Calculated properties

Calculations on monoclinic LaAsSe (space group P2_1/m) with r2SCAN+rVV10 yield a formation energy of -1.8 eV/atom.

With r2SCAN meta-GGA, we obtain for orthorhombic Rb2YbF4 (space group Cmce) a largest atomic moment of 0.16 μB, a magnetisation of 0.01 T and a lead of parallel spins over the best other order of 1 meV per magnetic atom.

Calculations on ZnSiN2 (space group I-42d) with r2SCAN meta-GGA yield a magnetic moment of 0.0 μB/atom.

With r2SCAN meta-GGA, we obtain for tetragonal LiFe2F6 (space group P4_2/mnm) a formation energy of -2.7 eV/atom.

Calculations on hexagonal Ta6OsC3 (space group P6_3/mmc) with DFT (PBE) yield a formation energy of -0.5 eV/atom.

With HSEsol, we obtain for orthorhombic Al2Se3 (space group Cmc2_1) a calculated least direct gap of 3.38 eV, a density of 3.91 g/cm³ and an energy above competing phases of 41 meV/atom. In experiments on Al2Se3 (wurtzite, P63mc), the band gap is 3.1 eV (298 K). In experiments on Al2Se3 (α), the density is 3.91 g/cm³.

With r2SCAN meta-GGA, we obtain for MgZn2N2 (space group P-3m1) a density of 5.60 g/cm³ and a cohesive energy of 3.17 eV/atom.

Calculations on hexagonal RuBe2 (space group P6_3/mmc) with r2SCAN meta-GGA yield a volume of 9 Å³/atom.